First-principles data

HISS predicts that GdSc$_4$ in I4/mmm, No. 139 has a total magnetic moment per atom of 0.63 μB/atom.
RPA@r2SCAN gives CuInSi$_2$O$_6$ in R32, No. 155 a ΔH$_f$ of -2.05 eV atom⁻¹.
HSE06 predicts that Cs$_2$GeP$_2$ in Ibam, No. 72 has a largest Ge–ligand distance in the first coordination shell of 2.362 Å.
PBEsol gives PdIn in P2$_1$3, No. 198 an electron-phonon resistivity at 300 K of 12.4 μΩ·cm.
LDA predicts that GaAlNP in P3m1 has a volume per atom of 14.8 A^3/atom.
HISS predicts that Sb$_4$Se$_4$TeS in P2/m, No. 10 has a theoretical E$_g$^dir of 0.559 eV.
r²SCAN predicts that La2GaAl2Ge in P-6m2 has a lattice parameter a of 4.319 Å, a cell length c of 8.960 Å, a crystallographic density D$_x$ of 5.439 g/cm³ and a mean distance to the closest neighbouring atom of 2.779 Å.
PBEsol+SOC predicts that A15 V$_3$Co has a DOS within ~0.2 eV of E$_F$ of 0.811 states/eV per atom.
r²SCAN predicts that AgZr4InC2 in P-6m2 has a volume per atom of 17.9 A^3/atom.
MACE-MPA-0 (machine-learned potential) gives TiNi$_2$Ge in P6$_3$/mmc, No. 194 a bulk elastic modulus of 172 GPa.
optB88-vdW predicts that W2Mo2Si7Ge in I4mm has a DOS within ~0.4 eV of E$_F$ of 0.154 states/eV per atom.
PBEsol gives FrTl2NbS4 in I-42m (+1.6% uniaxial strain along [110]) (remark: without LO-TO splitting) a highest optical phonon frequency at Γ of 420 cm^-1.
vdW-DF2 gives ZrRhCoAl in F-43m (remark: not the ground state; without LO-TO splitting) a highest optical phonon frequency at Γ of 245 cm^-1.
HSE06+BSE predicts that RbCa$_2$Cl$_5$ in Immm, No. 71 has a binding energy E$_b$ of the lowest-energy direct exciton of 0.777 eV, a lowest bright exciton energy of 5.372 eV and an index of refraction n at a wavelength of 589 nm accounting for electron-hole attraction of 1.807.
r²SCAN gives YRu in P63/mmc a lattice parameter a of 4.707 Å, a cell length c of 4.784 Å, a crystallographic density D$_x$ of 6.872 g/cm³ and a mean distance to the closest neighbouring atom of 2.681 Å.
PBEsol gives LiCuInAlTeS$_3$ in P1, No. 1 a bulk elastic modulus of 54 GPa.
SevenNet-0 (machine-learned potential) predicts that CrNi$_2$ in Cmcm, No. 63 (on the lattice of WNi2) has a frequency of the lowest Γ-point optical mode (negative values denote imaginary frequencies) of 75.18 cm^-1.
SCAN gives CsLaTi$_2$O$_6$ in C2/m, No. 12 (remark: doubtful: it includes the strain energy of another functional's geometry) a ΔH$_f$ of -3.27 eV atom⁻¹.
r²SCAN gives ZrNi2P2 in P-3m1 a ρ × λ parallel to the c axis of 7.796 10⁻¹⁶ Ω m².
PBEsol predicts that VMoSi in Ima2, No. 46 (remark: without LO-TO splitting) has a highest optical phonon frequency at Γ of 507 cm^-1.
TM gives AgZn$_2$Al in I-4m2, No. 119 a volume per atom of 15.1 A^3/atom.
HSE06 predicts that In$_2$AlGaTeSe$_3$ in Cm, No. 8 has a ΔH$_f$ of -0.60 eV atom⁻¹.
PET-MAD-S 1.6 (machine-learned potential) predicts that Ga$_3$In$_2$As$_4$Sb in Cm, No. 8 has a volume per atom of 26.1 A^3/atom.
LDA predicts that Ba$_2$BiI in R-3m, No. 166 has a theoretical band gap of 0.89 eV.